DFT results

Compound & Case & Theory & Remark & Change in the ferromagnetic slab's spin moment on coating [μB per molecule] \\
\hline
bare Ni(111) & ordered monolayer of the thiol C11H24S (R-SH → RS* + ½ H2, R = undecyl), 3.85 molecules per nm², 1 per cell & rev-vdW-DF2 & not checked against measurements; uncertain by about 0.2 μB & -0.4 \\